Simulation summary

ZrO₂ (polar orthorhombic Pca2₁) doped with B on 12.5% of the cation sublattice and charge-balanced by vacancies on 3.12% of O sites, no applied stress, one SQS realization with cell contents Zr₂₈B₄O₆₂; r2SCAN+rVV10 (remark: the polar phase is strongly distorted); effective coordination number of B: 3.0; mean bond length of B: 1.383 Å; effective coordination number of Zr: 6.5; mean bond length of Zr: 2.136 Å; effective coordination number of O: 2.8; mean bond length of O: 1.984 Å
B-doped tetragonal (P42/nmc) Hf₀.₅Zr₀.₅O₂ with B on 12.5% of cation sites and compensating vacancies on 3.12% of O sites, no applied stress, one SQS realization with cell contents Hf₁₄Zr₁₄B₄O₆₂; r2SCAN+rVV10 (remark: the tetragonal cell is distorted, and is tetragonal only on average); effective coordination number of B: 3.4; mean bond length of B: 1.466 Å; effective coordination number of Hf: 6.0; mean bond length of Hf: 2.106 Å; effective coordination number of Zr: 6.1; mean bond length of Zr: 2.114 Å
tetragonal (P42/nmc) HfO2 with B on 6.25% of the cation sites and compensating vacancies on 1.56% of the O sites, stress-free, one quasi-random Hf30B2O63 cell; r2SCAN+rVV10 (remark: the tetragonal cell is distorted, and is tetragonal only on average); effective coordination number of B: 3.0; mean bond length of B: 1.405 Å; effective coordination number of Hf: 6.4; mean bond length of Hf: 2.121 Å; effective coordination number of O: 3.1; mean bond length of O: 2.052 Å